DFT results

Ta₆Nb₆Pd₃Pt in R3 by mBEEF (remark: doubtful: it includes the strain energy of another functional's geometry) → excess enthalpy over a mechanical mixture of R32 Ta₃Nb₃Pt₂ and R32 Ta₃Nb₃Pd₂ -0.365 meV/atom